compound	space group	case	theory	result
triclinic C<sub>14</sub>H<sub>4</sub>S<sub>12</sub>	No. 2	-1.2% biaxial strain parallel to (010)	r2SCAN+D3(BJ)	longest H–X distance (X = first-shell neighbor) 1.083 angstrom; lattice strain perpendicular to the (010) planes 1.065 %
C16H8N2	P-1	at 3 GPa	r2SCAN+D3(BJ)	longest H–X distance (X = first-shell neighbor) 1.081 angstrom; volumetric strain -13.28 %